Relaxed structures from a DFT study of these cases:
- HfCl4 adsorbed on a full inhibitor layer of octylphosphonic acid (bound by OctPO3H2 + OH* → PC8H17O3* + H* + H2O; 5.0 per nm²) on amorphous HfO2 with 6.7 OH per nm²
- the reaction [C8H17O3P]* + HfCl4 → Cl* + [C8H17O3P]HfCl3* at a full inhibitor layer of octylphosphonic acid (bound by OctPO3H2 + OH* → PC8H17O3* + H* + H2O; 5.0 per nm²) on amorphous HfO2 with 6.7 OH per nm²
- the reaction HfCl4 → HfCl3* + Cl* at a full inhibitor layer of octylphosphonic acid (bound by OctPO3H2 + OH* → PC8H17O3* + H* + H2O; 5.0 per nm²) on amorphous HfO2 with 6.7 OH per nm²
- the reaction O-H* + HfCl4 → O-HfCl3* + HCl at a full inhibitor layer of octylphosphonic acid (bound by OctPO3H2 + OH* → PC8H17O3* + H* + H2O; 5.0 per nm²) on amorphous HfO2 with 6.7 OH per nm²
- HfCl4 adsorbed on a full inhibitor layer of octylphosphonic acid (bound by OctPO3H2 + OH* → PC8H17O3* + H* + H2O; 5.0 per nm²), less one molecule per cell, on amorphous HfO2 with 6.7 OH per nm²
- the reaction O-H* + HfCl4 → O-HfCl3* + HCl at a full inhibitor layer of octylphosphonic acid (bound by OctPO3H2 + OH* → PC8H17O3* + H* + H2O; 5.0 per nm²), less one molecule per cell, on amorphous HfO2 with 6.7 OH per nm²
- the reaction [C8H17O3P]H* + HfCl4 → [C8H17O3P]HfCl3* + HCl at a full inhibitor layer of octylphosphonic acid (bound by OctPO3H2 + OH* → PC8H17O3* + H* + H2O; 5.0 per nm²), less one molecule per cell, on amorphous HfO2 with 6.7 OH per nm²

They can include metastable forms and reference structures, such as a clean host or a free molecule. Learned potentials proposed many of the starting structures, and made any amorphous part.

A slab (C40Cl4H99Hf29O73P5), relaxed in r2SCAN+rVV10 with the first 49 atoms held:
250
Lattice="11.0452 0 0 -0.3012 10.8186 0 0 0 37.5" pbc="T T F"
H 3.936 6.808 6
O 4.147 7.473 6.655
H 0.503 1.544 7.021
H 2.618 3.776 7.005
O 1.034 0.885 7.479
O 1.971 3.436 7.627
H 6.892 8.544 7.691
O 1.544 9.102 7.87
O 9.528 8.735 8.066
Hf 3.057 7.979 8.209
H 4.377 10.627 8.22
O 2.018 6.307 8.3
O 4.565 9.685 8.312
O 6.901 8.257 8.61
Hf -0.088 9.996 8.559
O 10.165 4.413 8.75
Hf 2.333 1.742 8.914
O 4.261 1.958 8.916
Hf 1.026 4.792 8.981
H 6.879 6.044 8.958
O 9.872 0.572 9.287
O 6.962 5.309 9.578
O 7.571 2.533 9.751
Hf 8.725 8.243 9.782
O 1.72 0.124 9.932
Hf 5.617 9.168 10.042
O 1.548 3.061 10.13
Hf 8.717 4.309 10.109
O 3.958 7.954 10.117
Hf 5.618 2.347 10.356
O 9.403 6.454 10.39
O 10.53 9.066 10.431
O 5.564 0.263 10.567
Hf 8.797 1.012 10.78
O 7.66 9.826 10.836
O 0.983 5.385 10.872
O 5.046 4.194 10.951
O 6.887 7.56 10.973
O 9.74 2.813 11.216
Hf 6.206 5.764 11.69
O 1.466 8.172 11.661
Hf 0.733 10.249 11.7
Hf -0.152 6.857 11.828
Hf 0.517 3.438 11.92
O 7.726 4.499 11.956
O 4.279 2.079 12.061
O 6.846 1.814 12.203
Hf 3.387 7.977 12.179
O 5.192 9.052 12.168
O 10.012 0.167 12.18
O 1.067 1.461 12.384
O 4.196 6.114 12.353
O 2.863 10.142 12.528
O 10.317 5.053 12.616
Hf 5.231 0.314 12.683
Hf 4.019 3.969 12.702
O 9.354 8.12 12.72
Hf 7.323 8.693 12.775
O 2.132 3.941 13.139
O 6.756 6.859 13.411
O 6.669 10.432 13.624
Hf 7.385 3.08 13.689
O 0.486 9.907 13.689
Hf 10.701 1.054 13.899
O 5.592 4.235 13.908
O 0.384 6.95 13.966
O -0.007 3.11 14.068
O 8.792 1.708 14.178
O 2.937 8.111 14.283
O 4.342 0.37 14.514
O 8.111 4.837 14.57
Hf 10.136 5.06 14.616
Hf 10.047 8.54 14.629
Hf 2.349 10.024 14.591
O 7.881 8.653 14.91
O 6.518 1.877 15.153
Hf 1.804 3.402 15.18
O 3.09 5.377 15.156
H 4.728 7.342 15.249
O 9.595 10.472 15.151
O 1.434 1.166 15.263
Hf 7.922 0.138 15.359
O 3.856 2.871 15.353
Hf 7.426 6.609 15.368
O 9.479 6.787 15.555
O 0.765 5.027 15.682
O 5.33 6.734 15.704
Hf 1.751 6.843 15.682
Hf 4.734 4.67 15.893
O 0.758 8.767 15.856
H 1.104 1.044 16.18
Hf 4.924 1.229 16.331
Cl 9.544 3.386 16.573
O 3.126 10.322 16.6
O 5.939 10.432 16.584
O 6.571 4.954 16.784
H 0.758 9.029 16.848
H 7.059 2.682 17.081
O 3.052 7.894 17.074
O 1.796 3.096 17.203
O 8.346 10.793 17.41
H 6.301 10.322 17.481
O 0.931 6.605 17.614
O 7.758 6.828 17.592
O 6.407 2.318 17.701
O 3.906 4.317 17.744
P 2.796 9.259 17.733
O 0.018 0.685 17.75
O 3.806 1.813 17.951
H 10.395 4.271 18.038
H 0.376 10.792 17.997
P 3.007 3.112 18.15
O 1.344 9.482 18.145
P 6.965 5.629 18.156
H 9.093 7.005 18.285
H 4.95 6.819 18.427
P 9.649 0.454 18.46
O 10.766 4.723 18.849
P 0.096 6.227 18.811
O 7.726 4.584 18.944
O 9.88 7.13 18.904
O 9.184 1.783 19.046
H 4.81 9.129 18.997
C 5.608 6.271 19.111
H 10.137 9.202 19.088
C 3.826 9.574 19.15
H 3.963 10.657 19.178
H 5.056 5.419 19.505
H 1.882 1.081 19.633
Hf 7.397 2.631 19.663
H 1.343 3.574 19.706
C 9.853 10.06 19.697
C 2.352 3.172 19.808
H 6.465 8.113 19.875
Cl 6.682 0.352 20.075
H -0.247 10.49 20.053
H 1.924 6.127 20.315
C 6.076 7.17 20.27
C 2.305 1.755 20.385
H 2.946 3.837 20.434
C 0.892 6.487 20.378
H 0.934 7.571 20.519
H 3.163 8.021 20.492
C 3.182 9.114 20.462
H 2.137 9.437 20.462
H 3.331 1.423 20.559
H 8.025 9.389 20.67
Cl 5.371 3.284 20.8
H 5.172 7.421 20.827
H 8.101 6.863 20.942
C 9.065 9.588 20.923
H 7.082 5.467 21.157
C 7.095 6.552 21.235
H 9.499 8.626 21.217
H 0.217 4.727 21.432
H 10.102 6.02 21.421
H 0.468 1.988 21.493
C 0.127 5.812 21.522
H 9.336 0.769 21.713
C 1.493 1.634 21.663
Cl 8.611 3.244 21.655
C 3.84 9.64 21.733
H 3.837 10.735 21.728
H 4.894 9.352 21.777
H 1.408 0.564 21.892
C 9.16 10.569 22.087
H 10.174 10.528 22.503
H 4.796 6.126 22.7
C 6.815 6.903 22.695
H 2.021 3.411 22.799
H 6.54 7.959 22.796
H 7.14 10.428 22.779
C 2.081 2.318 22.892
C 0.593 6.259 22.899
H 2.033 9.34 22.86
H 3.15 2.079 22.969
H 1.67 6.072 23.01
H 0.462 7.345 22.999
H 3.186 8.029 23.002
C 3.106 9.124 22.962
H 6.027 4.965 23.137
C 8.149 10.349 23.203
C 5.726 6.009 23.277
H 7.73 6.768 23.285
H 8.238 9.334 23.609
H 9.799 5.677 23.845
H 8.777 1.542 23.872
H 0.009 4.466 23.929
C 10.876 5.545 24.007
H 0.293 2.114 24.074
H 1.395 0.761 24.188
C 1.358 1.859 24.152
H 3.532 10.8 24.246
C 8.602 0.558 24.323
C 3.6 9.705 24.278
H 4.665 9.474 24.405
H 6.5 0.863 24.614
H 3.457 5.411 24.744
C 5.436 6.248 24.75
H 9.495 0.329 24.918
H 5.098 7.279 24.91
H 4.721 4.252 25.089
C 7.384 0.659 25.232
C 4.395 5.278 25.298
H 6.366 6.139 25.322
C 0.195 6.021 25.406
H 1.757 9.473 25.361
H 3.002 2.206 25.496
C 1.922 2.403 25.455
H 1.814 3.495 25.486
H 0.005 7.099 25.489
H 2.815 8.082 25.455
C 2.811 9.18 25.47
H 1.273 5.892 25.57
H 6.894 10.514 25.723
H 7.732 2.704 25.78
C 7.513 1.755 26.284
H 9.397 5.422 26.341
H 10.653 4.203 26.389
H 5.394 2.144 26.52
C 10.474 5.281 26.493
H 1.349 0.691 26.607
H 0.175 1.986 26.639
C 1.251 1.78 26.674
C 4.147 5.445 26.789
C 3.335 9.668 26.813
H 3.386 10.763 26.803
H 8.378 1.544 26.924
H 4.366 9.32 26.942
H 3.799 6.456 27.019
C 6.263 1.905 27.14
H 3.398 4.74 27.155
H 5.066 5.278 27.357
H 6.038 0.98 27.676
H 6.37 2.702 27.879
C 10.846 5.716 27.905
H 1.457 9.578 27.895
H 2.904 2.068 28.048
C 1.83 2.264 27.995
H 0.882 5.597 28.043
H 10.644 6.786 28.02
H 2.421 8.111 28.018
C 2.48 9.202 27.983
H 1.686 3.341 28.116
H 1.359 1.77 28.847
H 10.306 3.859 28.883
H 9.019 5.062 28.87
H 2.879 9.546 28.939
C 10.098 4.929 28.972
H 10.38 5.241 29.979

A slab (C40Cl4H99Hf29O73P5), relaxed in r2SCAN+rVV10 with the first 49 atoms held:
250
Lattice="11.0452 0 0 -0.3012 10.8186 0 0 0 37.5" pbc="T T F"
H 3.936 6.808 6
O 4.147 7.473 6.655
H 0.503 1.544 7.021
H 2.618 3.776 7.005
O 1.034 0.885 7.479
O 1.971 3.436 7.627
H 6.892 8.544 7.691
O 1.544 9.102 7.87
O 9.528 8.735 8.066
Hf 3.057 7.979 8.209
H 4.377 10.627 8.22
O 2.018 6.307 8.3
O 4.565 9.685 8.312
O 6.901 8.257 8.61
Hf -0.088 9.996 8.559
O 10.165 4.413 8.75
Hf 2.333 1.742 8.914
O 4.261 1.958 8.916
Hf 1.026 4.792 8.981
H 6.879 6.044 8.958
O 9.872 0.572 9.287
O 6.962 5.309 9.578
O 7.571 2.533 9.751
Hf 8.725 8.243 9.782
O 1.72 0.124 9.932
Hf 5.617 9.168 10.042
O 1.548 3.061 10.13
Hf 8.717 4.309 10.109
O 3.958 7.954 10.117
Hf 5.618 2.347 10.356
O 9.403 6.454 10.39
O 10.53 9.066 10.431
O 5.564 0.263 10.567
Hf 8.797 1.012 10.78
O 7.66 9.826 10.836
O 0.983 5.385 10.872
O 5.046 4.194 10.951
O 6.887 7.56 10.973
O 9.74 2.813 11.216
Hf 6.206 5.764 11.69
O 1.466 8.172 11.661
Hf 0.733 10.249 11.7
Hf -0.152 6.857 11.828
Hf 0.517 3.438 11.92
O 7.726 4.499 11.956
O 4.279 2.079 12.061
O 6.846 1.814 12.203
Hf 3.387 7.977 12.179
O 5.192 9.052 12.168
O 10.064 0.15 12.134
O 4.19 6.108 12.348
O 1.08 1.477 12.409
O 2.859 10.132 12.534
O 10.29 5.045 12.569
Hf 5.288 0.319 12.705
Hf 4.007 3.969 12.688
O 9.359 8.105 12.73
Hf 7.312 8.689 12.814
O 2.117 3.943 13.163
O 6.746 6.822 13.422
Hf 7.381 3.092 13.683
O 0.478 9.892 13.696
O 6.703 10.426 13.705
Hf 10.679 1.056 13.876
O 8.761 1.681 13.926
O 5.56 4.226 13.92
O 0.386 6.878 13.952
O -0.038 3.123 14.085
O 2.899 8.082 14.264
O 4.338 0.356 14.506
Hf 10.175 5.095 14.542
Hf 10.039 8.543 14.637
Hf 2.348 10 14.571
O 8.176 4.79 14.658
O 7.909 8.545 14.904
O 9.551 10.473 15.107
O 6.483 1.914 15.165
Hf 1.783 3.361 15.18
O 3.062 5.333 15.188
O 1.402 1.148 15.281
O 3.809 2.812 15.397
Hf 7.483 6.604 15.375
Hf 7.978 0.347 15.474
O 9.543 6.776 15.575
H 4.807 7.305 15.613
O 0.696 4.957 15.738
Hf 1.751 6.795 15.674
Hf 4.715 4.581 15.914
O 5.43 6.609 15.87
O 0.753 8.719 15.863
H 1.05 0.997 16.187
Hf 4.909 1.152 16.347
Cl 9.257 2.54 16.504
O 5.969 10.371 16.495
O 3.169 10.26 16.586
O 6.455 4.522 16.919
H 0.786 8.967 16.856
O 3.129 7.828 16.974
O 1.691 3.073 17.249
H 7.003 2.485 17.267
H 6.329 10.194 17.381
O 7.822 6.373 17.512
O 8.373 10.48 17.476
O 1.11 6.518 17.668
P 2.87 9.164 17.692
O 0.027 0.492 17.804
O 6.418 1.96 17.84
O 3.826 4.25 17.781
O 3.715 1.739 17.923
H 0.297 4.003 17.921
H 0.423 10.636 18.045
O 1.431 9.366 18.14
P 2.942 3.041 18.17
P 6.984 5.251 18.188
H 9.104 6.663 18.158
P 9.675 0.169 18.52
O 10.732 4.554 18.463
H 5.166 6.701 18.475
P 0.135 6.033 18.712
O 9.894 6.883 18.759
H 4.924 9.037 18.906
O 7.761 4.252 19.02
H 10.296 8.95 19.075
C 3.914 9.4 19.108
O 9.17 1.429 19.213
C 5.763 6.104 19.173
H 3.984 10.483 19.249
H 1.935 0.929 19.631
H 5.105 5.38 19.651
C 9.941 9.763 19.708
Hf 7.402 2.315 19.801
C 2.302 3.047 19.842
H 1.284 3.44 19.787
H 7.435 7.347 19.772
H -0.203 10.234 20.121
C 6.497 6.99 20.203
H 2.203 8.87 20.272
Cl 6.657 0.095 20.377
C 2.276 1.621 20.407
H 1.796 5.818 20.411
C 0.777 6.214 20.362
H 3.491 7.682 20.362
H 5.902 7.891 20.376
C 3.287 8.759 20.357
H 2.901 3.705 20.471
H 0.854 7.296 20.514
H 3.304 1.342 20.648
H 8.061 9.124 20.58
Cl 5.347 3.114 20.815
C 9.109 9.195 20.858
H 9.454 8.169 21.029
H 9.855 5.787 21.159
H 0.341 1.71 21.356
H -0.044 4.502 21.413
H 7.176 5.315 21.404
C -0.144 5.592 21.42
C 6.762 6.317 21.546
C 1.379 1.469 21.624
H 3.603 10.465 21.634
C 3.692 9.376 21.691
Cl 8.568 2.876 21.833
H 1.382 0.408 21.905
H 4.705 5.744 21.899
H 4.744 9.182 21.917
H 9.247 0.203 22.002
H 7.527 6.897 22.073
C 9.234 9.977 22.158
C 5.522 6.254 22.428
H 1.752 9.052 22.547
H 10.287 9.99 22.472
H 5.179 7.278 22.617
H 1.682 3.351 22.658
C 0.126 6.141 22.816
H 0.047 7.237 22.79
C 2.802 8.853 22.808
C 1.783 2.275 22.853
H 2.891 7.761 22.877
H 7.335 9.385 22.968
H 2.844 2.102 23.078
H 1.16 5.921 23.114
C 8.39 9.376 23.273
H 8.663 8.319 23.409
H 9.175 5.758 23.511
H 5.987 4.508 23.601
H 10.91 2.046 23.791
C 5.755 5.567 23.765
H 10.317 4.509 23.938
C 10.203 5.597 23.858
C 0.921 1.892 24.049
H 3.057 10.567 24.083
H 1.029 0.813 24.23
H 3.665 5.294 24.233
H 6.64 6.009 24.241
C 3.093 9.472 24.167
H 8.598 0.343 24.469
H 4.118 9.224 24.472
C 8.54 10.1 24.603
C 4.564 5.718 24.703
H 4.359 6.788 24.841
H 1.09 9.267 24.918
H 9.591 10.065 24.92
H 10.276 7.331 25.133
H 1.132 3.72 25.169
C 10.379 6.241 25.227
C 2.111 9.011 25.234
C 1.243 2.64 25.333
H 2.135 7.916 25.305
H 6.609 9.584 25.399
H 2.296 2.48 25.603
H 0.357 6.068 25.589
C 7.663 9.507 25.699
H 7.873 8.432 25.792
H 8.363 5.889 25.887
H 4.856 3.991 25.955
C 4.764 5.078 26.071
H 10.346 2.361 26.204
C 9.384 5.728 26.259
H 9.495 4.641 26.364
C 0.349 2.209 26.491
H 5.717 5.421 26.49
H 2.374 10.706 26.529
H 0.463 1.129 26.646
H 2.669 5.079 26.635
C 2.374 9.611 26.608
H 3.382 9.33 26.935
H 7.962 0.431 26.958
C 3.632 5.408 27.035
C 7.85 10.174 27.056
H 3.57 6.488 27.203
H 0.341 9.461 27.343
H 8.899 10.078 27.36
H 9.398 7.47 27.518
C 9.529 6.386 27.625
C 1.351 9.166 27.643
H 0.512 4.027 27.661
H 1.353 8.078 27.75
C 0.646 2.949 27.787
H 5.893 9.711 27.865
H 3.768 4.927 28.006
H 10.552 6.242 27.99
H 1.678 2.782 28.105
C 6.946 9.584 28.13
H 7.129 8.513 28.249
H 7.509 5.986 28.305
H -0.012 2.624 28.596
C 8.538 5.841 28.645
H 1.548 9.601 28.625
H 8.686 4.768 28.795
H 7.104 10.059 29.1
H 8.642 6.333 29.614

A slab (C40H99Hf28O73P5), relaxed in r2SCAN+rVV10 with the first 49 atoms held:
245
Lattice="11.0452 0 0 -0.3012 10.8186 0 0 0 37.5" pbc="T T F"
H 3.936 6.808 6
O 4.147 7.473 6.655
H 0.503 1.544 7.021
H 2.618 3.776 7.005
O 1.034 0.885 7.479
O 1.971 3.436 7.627
H 6.892 8.544 7.691
O 1.544 9.102 7.87
O 9.528 8.735 8.066
Hf 3.057 7.979 8.209
H 4.377 10.627 8.22
O 2.018 6.307 8.3
O 4.565 9.685 8.312
O 6.901 8.257 8.61
Hf -0.088 9.996 8.559
O 10.165 4.413 8.75
Hf 2.333 1.742 8.914
O 4.261 1.958 8.916
Hf 1.026 4.792 8.981
H 6.879 6.044 8.958
O 9.872 0.572 9.287
O 6.962 5.309 9.578
O 7.571 2.533 9.751
Hf 8.725 8.243 9.782
O 1.72 0.124 9.932
Hf 5.617 9.168 10.042
O 1.548 3.061 10.13
Hf 8.717 4.309 10.109
O 3.958 7.954 10.117
Hf 5.618 2.347 10.356
O 9.403 6.454 10.39
O 10.53 9.066 10.431
O 5.564 0.263 10.567
Hf 8.797 1.012 10.78
O 7.66 9.826 10.836
O 0.983 5.385 10.872
O 5.046 4.194 10.951
O 6.887 7.56 10.973
O 9.74 2.813 11.216
Hf 6.206 5.764 11.69
O 1.466 8.172 11.661
Hf 0.733 10.249 11.7
Hf -0.152 6.857 11.828
Hf 0.517 3.438 11.92
O 7.726 4.499 11.956
O 4.279 2.079 12.061
O 6.846 1.814 12.203
Hf 3.387 7.977 12.179
O 5.192 9.052 12.168
O 9.966 0.204 12.229
O 1.027 1.492 12.43
O 4.219 6.104 12.388
O 2.751 10.074 12.511
O 10.278 5.037 12.561
Hf 5.338 0.368 12.742
Hf 7.389 8.666 12.742
Hf 4.006 3.947 12.753
O 9.399 8.122 12.772
O 2.087 3.992 13.16
O 6.849 6.811 13.418
O 6.812 10.407 13.484
Hf 7.359 3.097 13.677
O 0.4 9.924 13.694
Hf 10.671 1.072 13.95
O 5.624 4.26 13.915
O 0.372 6.874 13.958
O -0.067 3.153 14.202
O 8.781 1.781 14.276
O 2.962 8.014 14.281
O 4.208 0.226 14.434
Hf 10.153 5.151 14.533
Hf 2.248 9.888 14.572
O 6.282 1.582 14.654
Hf 10.097 8.575 14.72
O 8.18 4.72 14.785
O 7.854 8.69 14.934
H 4.676 7.095 14.962
O 3.771 2.886 15.154
Hf 1.778 3.485 15.216
Hf 7.874 0.17 15.301
O 1.433 1.184 15.266
O 3.059 5.282 15.293
O 9.579 10.498 15.275
Hf 7.412 6.677 15.378
O 5.29 6.674 15.588
O 9.443 6.804 15.551
Hf 1.764 6.822 15.737
O 0.633 5.051 15.794
O 0.836 8.694 15.826
Hf 4.871 4.618 15.973
Hf 4.782 1.287 16.066
H 1.273 1.033 16.21
O 5.875 10.513 16.529
O 5.905 2.958 16.627
H 5.597 9.591 16.579
O 3.026 10.366 16.598
O 8.377 1.196 17.044
O 6.66 5.334 17.058
O 3.18 7.945 17.115
O 1.775 3.059 17.282
H 6.465 2.998 17.482
O 7.45 7.539 17.518
H 0.765 9.163 17.585
P 2.857 9.297 17.715
O 3.867 4.366 17.753
O 1.19 6.552 17.783
O 3.852 1.823 17.916
H 9.101 7.642 17.856
O 10.074 7.75 18.002
P 3.051 3.111 18.137
P 6.935 6.286 18.259
O 1.397 9.443 18.293
P 8.368 1.792 18.46
O 10.177 5.203 18.465
P -0.118 6.523 18.541
H 9.992 3.267 18.564
O 7.327 2.843 18.678
O 9.834 2.326 18.78
H 4.723 7.062 18.763
H 8.92 5.395 18.884
H 4.28 0.03 19.038
H 4.878 9.341 18.961
H 9.777 10.476 18.989
C 3.879 9.762 19.111
O 7.951 5.707 19.244
C 5.498 6.503 19.293
H 6.94 10.748 19.253
H 5.111 5.484 19.393
C 8.143 0.434 19.615
H 8.682 9.256 19.585
C 9.026 10.279 19.759
C 2.739 3.335 19.872
H 2.294 4.329 19.957
C 0.096 7.047 20.246
H 0.589 8.021 20.187
H 3.752 3.415 20.291
H 2.22 1.292 20.395
H 0.87 2.41 20.438
C 3.325 9.401 20.492
H 7.878 0.885 20.577
H 10.113 7.247 20.574
H 3.351 8.316 20.643
H 2.274 9.695 20.552
C 1.935 2.314 20.67
C 5.871 7.062 20.679
H 5.647 8.129 20.731
H 6.947 6.973 20.833
H 1.827 6.002 21.007
H 10.671 9.905 21.109
C 9.673 10.357 21.141
H 0.299 5.17 21.291
C 0.776 6.157 21.272
H 10.127 0.591 21.408
H 4.267 0.375 21.487
H 5.181 9.94 21.462
H 5.259 5.244 21.64
C 4.106 10.111 21.596
C 5.191 6.322 21.827
H 4.118 6.558 21.864
H 8.784 8.589 21.979
C 2.206 2.556 22.153
C 8.853 9.658 22.223
H 7.82 10.03 22.212
H 3.271 2.364 22.341
H 2.06 3.621 22.367
C 0.691 6.811 22.647
H 1.273 7.743 22.632
H 10.697 7.113 22.832
H 1.42 0.679 22.871
C 3.704 9.673 22.997
C 1.382 1.742 23.138
H 0.327 2.032 23.071
H 6.894 6.304 23.117
H 3.759 8.579 23.063
C 5.846 6.626 23.167
H 2.654 9.932 23.181
H 5.875 7.71 23.336
H 2.172 5.572 23.614
H 10.503 9.571 23.602
C 9.434 9.823 23.622
C 1.157 5.942 23.804
H 9.683 0.061 23.911
H 0.515 5.054 23.871
H 5.63 10.046 23.872
H 4.806 0.553 24.07
H 5.006 4.885 24.096
C 4.579 10.276 24.089
C 5.168 5.94 24.345
H 8.882 7.908 24.44
H 4.17 6.373 24.5
H 2.959 1.693 24.591
C 1.889 1.937 24.564
C 8.75 8.971 24.684
H 7.666 9.146 24.663
H 1.82 3.001 24.829
C 1.129 6.697 25.126
H 1.85 7.525 25.081
H 1.232 0.044 25.34
H 0.144 7.163 25.252
H 6.949 5.572 25.487
H 4.32 8.667 25.488
C 4.231 9.762 25.478
C 1.178 1.104 25.619
H 0.109 1.353 25.638
C 5.975 6.056 25.633
H 3.178 9.98 25.698
H 6.191 7.115 25.818
H 4.295 3.754 25.932
C 9.28 9.239 26.088
H 10.372 9.152 26.079
H 2.368 5.287 26.184
C 1.429 5.832 26.342
H 6.16 10.167 26.332
H 0.65 5.066 26.445
H 9.071 10.282 26.356
H 5.917 3.409 26.529
H 5.281 0.613 26.605
C 5.106 10.343 26.58
C 5 3.968 26.738
C 5.29 5.461 26.86
H 8.92 7.264 26.906
H 2.851 1.113 26.964
C 1.77 1.291 27.01
H 4.355 6.004 27.044
C 8.706 8.309 27.147
H 7.621 8.412 27.221
H 1.653 2.338 27.314
H 2.314 7.391 27.524
C 1.522 6.639 27.631
H 4.568 3.568 27.658
H 5.92 5.637 27.739
H 0.59 7.201 27.769
H 0.995 10.141 27.785
H 4.945 8.669 27.948
C 4.794 9.753 27.948
C 1.147 0.373 28.053
H 0.07 0.539 28.131
H 9.127 8.518 28.133
H 3.752 9.938 28.225
H 2.726 5.221 28.744
H 5.428 10.178 28.728
C 1.791 5.776 28.855
H 1.583 0.53 29.041
H 0.992 5.045 29
H 1.864 6.375 29.764
